Simulation summary

When the scandium iron silicide Sc2FeSi2 [C2/m] is calculated with r²SCAN, the absolute DOS spin polarization at E_F is 0.0 %.
When the rubidium thallium telluride RbTlTe [P21/m] is calculated with r2SCAN+rVV10, the magnetic moment is 0.00 μ_B/atom.
We ran GGA-PBEsol on the nickel manganese fluoride NiMn2F6 [P-421m] and found that its cell volume per atom is 12.2 Å^3/atom.
We ran r2SCAN+rVV10 on Eu2H3I [P-3m1] (remark: the magnetic order is undecided) and found that its maximum local magnetic moment is 6.66 μB, its volume magnetization μ_0M is 1.51 T and its magnetic energy difference ΔE = E_other − E_FM (lowest-energy other order) is 1 meV per magnetic atom.